Simulation summary

According to GLLB-SC, 2H-tungsten diselenide (ε_biax = -1% in the (0001) plane) has a conduction-band effective mass of 0.43 m₀. At the DFT-LDA level, cubic calcium titanate (pressurized to 6 GPa) shows a conduction-band effective mass of 0.49 m₀. According to DFT (PBE), In2AlSb3 (space group Imm2) (remark: doubtful: the gap is so narrow that the bands may be inverted) has a conduction-band effective mass of 0.02 m₀. According to DFT (PBEsol), Ba2TiSnO6 (space group Amm2) has a conduction-band effective mass of 0.41 m₀. According to DFT (PBE), Pb2SnTiO6 (space group P4/mmm) (remark: doubtful) has a conduction-band effective mass of 0.75 m₀. At the DFT (PBE) level, Sr4HgSnS6 (space group P-3m1) shows a conduction-band effective mass of 0.48 m₀. In the lab, CsI (CsCl type, Pm-3m) at ambient pressure shows an electron mass of 0.42 m_e (band mass, not polaron mass). According to DFT (PBEsol), CsCl-type CsI (space group Pm-3m) (at 8 GPa) has a conduction-band effective mass of 0.41 m₀. At the DFT (PBE) level, rutile magnesium fluoride (space group P4_2/mnm) (under uniaxial strain of -0.8% in the [110] direction) shows a conduction-band effective mass of 0.53 m₀. At the PW91 level, LaInSc2O6 (space group R3) shows a conduction-band effective mass of 0.59 m₀. According to DFT (r2SCAN), LaLuAl2O6 (space group I-42m) has a conduction-band effective mass of 0.71 m₀. According to DFT (PBE), Li5AgTe3 (space group P-62m) (remark: doubtful: the gap is so narrow that the bands may be inverted) has a conduction-band effective mass of 0.52 m₀. At the DFT (PBE) level, Ga4AlP5 (space group Imm2) (ε_biax = -1.2% in the (001) plane) shows a conduction-band effective mass of 0.34 m₀. According to DFT (PBE), InGa2Al2N5 (space group Cm) has a conduction-band effective mass of 0.19 m₀. At the vdW-DF2 level, Ge3Si3N8 (space group R3) shows a conduction-band effective mass of 0.42 m₀. At the DFT (PBEsol) level, Na4Au2SbAs (space group Amm2) (ε_biax = +0.75% in the (100) plane) (remark: doubtful) shows a conduction-band effective mass of 0.12 m₀. At the GFN1-xTB (tight binding) level, SnSi3C4 (space group P-43m) (-1% biaxial strain in the (111) plane) shows a conduction-band effective mass of 0.51 m₀. According to DFT (r2SCAN), AlTaO4 (space group Cmc21) (-0.75% biaxial strain in the (001) plane) (remark: doubtful) has a conduction-band effective mass of 2.33 m₀. At the DFT (r2SCAN) level, Tl3GeF7 (space group P4/mbm) (+1.6% biaxial strain parallel to (001), zero out-of-plane strain) shows a conduction-band effective mass of 0.51 m₀. According to DFT (PBEsol), Ge2SiN4 (space group Pm) has a conduction-band effective mass of 0.33 m₀. According to DFT (r2SCAN), GaAlN2 (space group P3m1) has a conduction-band effective mass of 0.27 m₀. According to PBE+D3, SiGe5N8 (space group Pm) (ε_biax = +2.4% in the (001) plane) has a conduction-band effective mass of 0.26 m₀. According to WC, PbTiO2Te (space group P4mm) has a conduction-band effective mass of 0.58 m₀. At the PBEsol+D3(BJ) level, GaAl2N3 (space group Immm) (under uniaxial strain of +0.8% in the [100] direction) shows a conduction-band effective mass of 0.37 m₀. According to DFT (PBEsol), InScO3 (space group P3m1) has a conduction-band effective mass of 0.34 m₀.